Simulation summary

Compound, Symmetry, Case, lab value, Theory, Remark, Result
Ga2NTa3, P4132, "(0 0 1) face, 7.0-Å-thick slab", -, r²SCAN+rVV10, -, workfunction 4.04 eV
dimagnesium tricarbide (Mg2C3), Pnnm, -, "Mg2C3 (β, monoclinic, C2/m): bulk modulus = 103 GPa", HSE06, -, bulk modulus B 96 GPa
BaRuTeO6, P312, -, -, SevenNet-l3i5 (machine-learned potential), -, volume per atom 15.9 Å³ per atom
MgRh5Ti4, P4/mmm, "(1 1 0) face, 8.8-Å-thick slab", -, PBEsol, -, electronic DOS in a window of about ±0.2 eV centered on the Fermi energy 0.613 states/eV per atom
Al7Au, Fm-3m, "In atom occupying an Al lattice site (next to 12 Al), site fraction 1/56", -, AM05, doubtful: it includes the strain energy of another functional's geometry, energy of substitution 0.87 eV
Br6Fr2Nb, Fm-3m, "(1 1 0) face, 3.8-Å-thick slab", -, HISS, -, electronic DOS in a window of about ±0.2 eV centered on the Fermi energy 0.607 states/eV per atom
LaNiRhSbSn, P4/nmm, "(1 0 0) face, 4.4-Å-thick slab", -, HSE12s+SOC, -, calculated E_gap 0.00 eV
GeNb2Ni2Si, P4mm, -, -, SCAN+rVV10, -, electronic DOS in a window of about ±0.4 eV centered on the Fermi energy 0.672 states/eV per atom
SrB6, Pm-3m, "(110) surface, 5.9 Å film", SrB6 (Pm-3m): work function = 2.67 eV (thermionic emission), PBEsol, doubtful, workfunction 4.89 eV
Pt2Ta, Immm, -, -, r2SCAN, -, cell parameter a 2.827 Å; lattice parameter b 3.928 Å; c 8.531 Å
B4 magnesium selenide, -, "Ag atom occupying a Mg lattice site, site fraction 1/24", -, r2SCAN, -, total magnetization of the cell 1 μB; maximum site-projected spin moment 0.283 μB
In3Pd2, P4/mbm, -, -, r2SCAN, -, electronic DOS in a window of about ±0.2 eV centered on the Fermi energy 0.353 states/eV per atom
H4CuBO4Cl, P4/n, "neutral Cu vacancy, 44-atom cell", -, PBEsol+DMFT, -, maximum PM-phase persistent d-shell moment 1.189 μB; maximum short-time (τ = 0) d-shell moment 1.455 μB
BiPSr2Zn, P21/m, "(0 1 0) face, 4.5-Å-thick slab", -, PBEsol, -, conduction band minimum below the vacuum level 2.89 eV
Al3N8Sc5, P4mm, "neutral Sc vacancy (site 1 of 4), pure-element reservoirs, 32-atom supercell", -, r2SCAN, -, ΔE_f 9.82 eV
Cd3S2Se, Fdd2, -, -, HSE06, -, cell parameter a 8.445 Å; lattice parameter b 25.34 Å; c 11.94 Å; mass density 4.997 g/cc; mean NN distance 2.566 Å; minimum nearest-neighbour distance 2.546 Å